Simulation summary

Compound  Space group  Case  Theory  Remark  Result
Ge2BiSc3Te8  Pm  -  DFT (PBEsol)  -  volume 31 Å^3/atom
PdPt2Se3  No. 36  -  PET-MAD-S 1.6 (machine-learned potential)  -  volume 20 Å^3/atom
SrAs2O6  No. 162  at 8 GPa  DFT-LDA  without LO-TO splitting  highest Γ-point phonon frequency 782 cm-1
CsFeSe2  No. 71  ferromagnetic (100) planes stacked antiferromagnetically  DFT (PBE)  -  volume 33 Å^3/atom
AuCuPd  No. 10  -  DFT (PBEsol)  -  volume 14 Å^3/atom
TaWMo2P4  No. 25  -  MS2  doubtful: it includes the strain energy of another functional's geometry  formation energy -0.6 eV/atom
TeSe  C2  C2 order with 100% unlike pairs  PET-MAD-S 1.6 (machine-learned potential)  -  volume 33 Å^3/atom
MgCdTe2  No. 8  -  DFT (PBE)  -  ε(0) 10
WMoS4  No. 164  -  rev-vdW-DF2  -  me* 0.63 m0
SrMg2Bi2  No. 164  -  DFT (PBEsol)  -  formation energy -0.6 eV/atom
AlB5As6  No. 38  at 0.5 GPa  PBE+D3(BJ)  -  volume 18 Å^3/atom
GaBiO4  No. 152  -  DFT-LDA  doubtful: it includes the strain energy of another functional's geometry  formation energy -1.1 eV/atom